crystal  space group  method  result
Ba2PuO5(OH)  P1  r2SCAN+U  electric field gradient V_zz at H 4.06 ×10²¹ V/m²; electric field gradient asymmetry η at the hydrogen nucleus 0.00; magnitude of the H quadrupole coupling constant 0.281 MHz; highest NQR transition frequency for H 0.211 MHz
trigonal TlAgCeCl₆  P3̄1c  r2SCAN+rVV10  d_NN(Ce–Cl) 2.64 angstrom; d_NN(Ag–Cl) 2.72 angstrom; d_NN(Tl–Cl) 3.11 angstrom
orthorhombic CuScZrSe₄  Imma  DFT (r2SCAN)  bulk modulus B 72 GPa
hexagonal Cs₄RbKSb₂  P6̄m2  hybrid DFT (HSE06)  calculated smallest direct gap 0.94 eV; calculated fundamental gap including spin–orbit effects 0.68 eV; calculated spin-orbit-corrected direct band-gap energy 0.76 eV
Ca2LaNi9  R-3m  DFT (r2SCAN)  average volume of calcium atoms by Bader partitioning 12.4 Å3; average volume of lanthanum atoms by Bader partitioning 19.3 Å3; average volume of nickel atoms by Bader partitioning 14.4 Å3
Zn2Ga2Sn  I4/mmm  DFT (r2SCAN)  CIELAB lightness L* 93; CIE a* 0.00; colour coordinate b* 1; CIELAB chroma 1
Sc2Mg2Ag2AuIn  P-4m2  DFT (r2SCAN)  average Sc Bader charge 1.53 e; average Mg Bader charge 1.55 e; average Ag Bader charge -1.30 e; average Au Bader charge -2.10 e; average In Bader charge -1.45 e
rhombohedral Tl₃Ce₃GeSe₈  R3̄m  r2SCAN+rVV10  calculated fundamental gap including spin–orbit effects 0.00 eV